Computed values

FeCaOSe (Pnma, orthorhombic) by r2SCANh => net magnetic moment 0.0 μB/atom
Zn5O10As2 (P-1, triclinic) by r2SCAN+U => bulk modulus 72 GPa
GaInTeO6 (P321, trigonal) by r2SCAN => static dielectric constant 12
Fe3ZnCa4Si8O24 (P2, monoclinic) by r2SCAN => net magnetic moment 0.0 μB/atom
Ga4ZnAs4S (R3m, rhombohedral), (11-20) surface plane by r2SCAN => surface energy 0.7 J/m2
DyFe2Si2 (I4/mmm) by r2SCAN => shear modulus 72 GPa, Young's modulus 183 GPa
Nb2ZrMgO8 (P2, monoclinic) by r2SCAN => bulk modulus 163 GPa
Nb3TeI7 (R3m, rhombohedral) by r2SCAN+rVV10 => shear modulus 16 GPa, Young's modulus 41 GPa
Sc2(SO4)3 (scandium sulfate) (R-3, rhombohedral) by HSE06 => theoretical band gap 6.7 eV
LaPbCsF6 (P3, trigonal) by PBE0 (remark: without LO-TO splitting) => highest zone-center phonon frequency 385 cm-1
Pd2MgSi (Fm-3m, cubic) by r2SCAN => redness a* less yellowness b* 1.4
VMgCuO4 (Cmcm, orthorhombic) by r2SCAN+U => theoretical least direct gap 2.18 eV